Computed values

HSE06 predicts that a vacancy of In in bixbyite In2O3 (Ia-3) (charge +2, spin 3/2, on the In site with 6 O at a mean 2.19 Å, about C2 symmetry, nucleus: In with 6 O at 2.13 to 2.20 Å, 2.17 Å from the atom with the most spin, mean of 2 alike) (remark: a lower, rearranged state exists; the state is in doubt; the ground state is unsure; the isotropic part lacks core polarization) has an indium-115 isotropic HFC constant of -39.4 MHz and an anisotropic ¹¹⁵In hyperfine interaction constant b (A∥ = a + 2b) of 0.31 MHz.
r²SCAN on HSE06 geometries gives Sn on the In site neighboring an In monovacancy (SnIn–VIn) in ZnGaInO4 (P2/m, No. 10) (Ga and Zn ordered in rows, charge -1, spin 1/2, on the In site with 6 O at a mean 2.19 Å and the In site with 6 O at a mean 2.19 Å, about C1 symmetry, nucleus: In with 6 O at 2.13 to 2.22 Å, 5.06 Å from the atom with the most spin) (remark: the isotropic part lacks core polarization) an indium-115 isotropic HFC constant of -7.83 MHz and an anisotropic ¹¹⁵In hyperfine interaction constant b (A∥ = a + 2b) of 0.27 MHz.
DD-PBE0 on HSE06 geometries predicts that a vacancy of In in zinc-blende InP (F-43m) (charge -1, spin 1, about C2v symmetry, nucleus: In with 4 P at 2.56 Å, 4.8 Å from the atom with the most spin, mean of 6 alike) (remark: a lower, rearranged state exists; the ground state is unsure; the isotropic part lacks core polarization) has an indium-115 isotropic HFC constant of -7.17 MHz and an anisotropic ¹¹⁵In hyperfine interaction constant b (A∥ = a + 2b) of -0.18 MHz.